DFT results

r2SCAN+rVV10 with HSE06 band edges predicts that tellurium replacing sulfur (TeS) in wurtzite CdS (atoms exchanged with reservoirs of the pure elements) (remark: not checked against measurements) has a defect formation energy with E_F halfway between the VBM and CBM of 0.79 eV and a stable charge state q at midgap E_F of 0.00 e.

r2SCAN with HSE06 band edges gives vanadium replacing barium in tetragonal TiBaO3 (atoms exchanged with reservoirs of the pure elements) (remark: the perfect host is probably unstable at 0 K; not checked against measurements) a defect formation energy with E_F halfway between the VBM and CBM of 1.50 eV and a stable charge state q at midgap E_F of 3 e.

HSE06 predicts that interstitial silver (Ag_i) in GaSb (atoms exchanged with reservoirs of the pure elements) (remark: an unsure finite-size correction; a lower state may be missing; not checked against measurements) has a defect formation energy with E_F halfway between the VBM and CBM of 1.43 eV, a stable charge state q at midgap E_F of 1 e and a formation energy at the VBM for charge state +1 of 0.99 eV.

HSE06 predicts that barium replacing gallium (BaGa) in ordered Ga0.875Al0.125As (space group No. 216) (ordered alloy, 24g site, 4 As nearest neighbours at a mean 2.46 Å, elemental reservoirs) (remark: not checked against measurements) has a defect formation energy with E_F halfway between the VBM and CBM of 1.69 eV, a stable charge state q at midgap E_F of -1 e, a formation energy at the VBM for charge state 0 of 1.76 eV and a formation energy at the VBM for charge state -1 of 2.44 eV.

r2SCAN with HSE06 band edges gives iron replacing boron (FeB) in Al7BN8 (space group No. 8) (chemically ordered alloy, growth conditions giving the lowest formation energy, Δμ(Fe) = 0 eV, Δμ(B) = -1.72 eV with respect to elemental Fe and B) (remark: the host itself is unstable; the chemical potentials are unsure; not checked against measurements) a defect formation energy with E_F halfway between the VBM and CBM of -1.14 eV.

HSE06 gives Si on O's site in ZrO2 (space group P42/nmc) (with the pure elements as reservoirs) (remark: an unsure finite-size correction; not checked against measurements) a defect formation energy with E_F halfway between the VBM and CBM of 0.12 eV.

HSE06 gives Si on Sn's site in α-SnO (space group P4/nmm) (with the pure elements as reservoirs) (remark: an unsure finite-size correction; not checked against measurements) a defect formation energy with E_F halfway between the VBM and CBM of -0.22 eV.

r2SCAN with HSE06 band edges gives silicon replacing sulfur (SiS) in zinc blende ZnS (atoms exchanged with reservoirs of the pure elements) (remark: not checked against measurements) a defect formation energy with E_F halfway between the VBM and CBM of 4.87 eV and a stable charge state q at midgap E_F of 0.00 e.

r2SCAN with HSE06 band edges predicts that scandium replacing aluminum (ScAl) in rhombohedral AlLaO3 (atoms exchanged with reservoirs of the pure elements) (remark: not checked against measurements) has a defect formation energy with E_F halfway between the VBM and CBM of -0.37 eV and a stable charge state q at midgap E_F of 0.00 e.

rev-vdW-DF2 with HSE06 band edges predicts that cobalt replacing germanium (CoGe) in cristobalite-like GeSe2 (space group No. 122) (atoms exchanged with reservoirs of the pure elements) (remark: not checked against measurements) has a defect formation energy with E_F halfway between the VBM and CBM of 1.23 eV and a stable charge state q at midgap E_F of 0.00 e.

r2SCAN with HSE06 band edges predicts that scandium replacing silicon (ScSi) in ZrSiO4 (space group No. 141) (atoms exchanged with reservoirs of the pure elements) (remark: not converged with the cell's size; not checked against measurements) has a defect formation energy with E_F halfway between the VBM and CBM of 1.19 eV and a stable charge state q at midgap E_F of -1 e.

HSE06 gives platinum replacing lanthanum (PtLa) in hexagonal La2O3 (atoms exchanged with reservoirs of the pure elements) (remark: a hybrid suits this metal reservoir poorly; not checked against measurements) a defect formation energy with E_F halfway between the VBM and CBM of 7.66 eV, a stable charge state q at midgap E_F of -1 e, a formation energy at the VBM for charge state +4 of 4.18 eV, a formation energy at the VBM for charge state +1 of 6.83 eV, a formation energy at the VBM for charge state -1 of 10.28 eV and a formation energy at the VBM for charge state -3 of 16.96 eV.

rev-vdW-DF2 with HSE06 band edges gives strontium replacing aluminum (SrAl) in CuAu-I Ga0.5Al0.5As (atomically ordered alloy, each species in equilibrium with its pure elemental phase) (remark: not converged with the cell's size; not checked against measurements) a defect formation energy with E_F halfway between the VBM and CBM of 1.37 eV and a stable charge state q at midgap E_F of -1 e.

rev-vdW-DF2 with HSE06 band edges gives interstitial boron (B_i) in ordered ZnSe0.25S0.75 (space group No. 215) (atomically ordered alloy, each species in equilibrium with its pure elemental phase) (remark: a lower state may be missing; not checked against measurements) a defect formation energy with E_F halfway between the VBM and CBM of 3.77 eV and a stable charge state q at midgap E_F of 1 e.

r2SCAN with HSE06 band edges predicts that vanadium replacing titanium in TiZrPb2O6 (space group No. 160) (atoms exchanged with reservoirs of the pure elements) (remark: not checked against measurements) has a defect formation energy with E_F halfway between the VBM and CBM of 2.21 eV and a stable charge state q at midgap E_F of 1 e.

HSE06 predicts that indium replacing tantalum (InTa) in Aurivillius-phase Ta2Bi2SrO9 (space group No. 36) (atoms exchanged with reservoirs of the pure elements) (remark: a hybrid suits this metal reservoir poorly; not checked against measurements) has a defect formation energy with E_F halfway between the VBM and CBM of 6.96 eV, a stable charge state q at midgap E_F of -2 e, a formation energy at the VBM for charge state 0 of 9.04 eV and a formation energy at the VBM for charge state -2 of 10.71 eV.